According to optB88-vdW on rev-vdW-DF2 geometries, an ordered monolayer of the carboxylic acid C9H18O2 (R-COOH → RCOO* + ½ H2, R = octyl) on Ti(0001) (clean surface) (molecular coverage 4.49 nm⁻², 1 per periodic cell) (remark: not checked against measurements; r2SCAN+rVV10's magnetism here may be an artefact; noisy by about 0.05 eV) has a Φ_bare of 4.58 eV.